Q: What does PBE give for the (10-10) surface of AgLiCl2 (R-3m) (6.4 Å thick film)?
A: The E_vac − E_VBM is 5.9 eV.

Q: What does PBE give for the neutral Ge vacancy (V_Ge) in rutile germanium oxide (P42/mnm) (calculated in a cell of 48 atoms)?
A: The total spin moment per cell is 3.926 Bohr magnetons and the maximum site-projected spin moment is 0.414 Bohr magnetons.

Q: What does PET-OMat-S (machine-learned potential) give for a 2D slab of alpha-titanium nitride iodide (Pmmn) (number of layers: 1) (remark: doubtful: it includes the strain energy of another functional's geometry)?
A: The ΔHf is -1.3 eV/atom.

Q: What does PET-MAD-S 1.6 (machine-learned potential) give for In3GaSb4 (Cm) (remark: without LO-TO splitting)?
A: The maximum zone-center phonon frequency (no LO-TO splitting) is 200 cm^-1.